Simulation summary

InGaZnO4 in the amorphous state, H atom (neighbours In at 1.84 Å (which has 4 O), In at 2.00 Å (4 O); nearest O at 2.65 and 2.74 Å) at an O vacancy holding one H (charge +1; as H on metal; the missing O was bonded to 2 In and 1 Zn; nearest metals In at 2.0 Å, In at 2.2 Å, Zn at 2.6 Å, Ga at 3.4 Å and Ga at 3.6 Å)
functional: r2SCAN
remark: such values missed their lab check, which had only other elements; a learned potential made the glass; includes a lasting rearrangement of the glass
quadrupole coupling C_Q of ²H: 0.043 MHz
field-gradient asymmetry η: 0.65

a-InGaZnO (In:Ga:Zn = 5:1:6), H atom (neighbours In at 1.87 Å (which has 5 O), In at 2.08 Å (5 O), In at 2.36 Å (5 O); nearest O at 2.61 and 2.65 Å) at an O vacancy holding two H (charge 0; as two H on metals; the missing O was bonded to 3 In; nearest metals In at 2.0 Å, In at 2.4 Å, In at 2.5 Å, In at 2.6 Å and In at 3.1 Å)
functional: r2SCAN
remark: such values missed their lab check, which had only other elements; a learned potential made the glass; includes a lasting rearrangement of the glass
quadrupole coupling C_Q of ²H: 0.053 MHz
field-gradient asymmetry η: 0.34